At the LAK on r2SCAN geometries level, an In atom (neighbours O at 2.12, 2.15, 2.17, 2.20 and 2.23 Å; nearest metal Zn at 3.17 Å; 4.34 Å from the defect) at interstitial H (charge 0; as H on metal; nearest metals Zn at 1.7 Å, Ga at 2.0 Å, Zn at 3.3 Å, Zn at 3.7 Å and In at 3.7 Å) in low-density a-InGaZnO4 model with ρ = 4.75 g·cm⁻³ (remark: a learned potential made the glass; the structure isn't a minimum in HSE06; this form is never the stable one in HSE06) shows a s-projected atomic spin population (PAW sphere) of -0.002 electrons, a p-orbital spin population in the atom's PAW sphere of -0.001 electrons and a net spin of d character in the atom's projector augmented-wave sphere of 0.000 electrons.